Calculated properties

NaAgGa2O4 (R-3m) (1 + 1 superlattice) was studied in r2SCAN meta-GGA, where its median optical excitation energy equals 6.270 eV.

Ba2AuInO4 (P4/mmm, tetragonal) was studied in DFT (PBEsol), where its median optical excitation energy equals 6.496 eV.

potassium bismuth sulfide (P-3m1, trigonal) was studied in M11-L, where its median optical excitation energy equals 4.653 eV.

Within r2SCAN meta-GGA, LiCa2NS (P4/mmm, tetragonal) is found to have a median optical excitation energy of 5.820 eV.

Within PBE0, MgSn2S2Se (I4/mmm) (on the lattice of MgPb2S2Se) is found to have a median optical excitation energy of 4.381 eV.

silver niobate (P4mm, tetragonal) was studied in r2SCAN meta-GGA, where its median optical excitation energy equals 6.070 eV.

Within r2SCAN+D4, GaSb2O4Br (P4/mmm) (on the lattice of InSb2O4Br) is found to have a median optical excitation energy of 5.890 eV.

RbLi2CuSe2 (I4mm, tetragonal) was studied in SCAN+rVV10, where its median optical excitation energy equals 5.930 eV.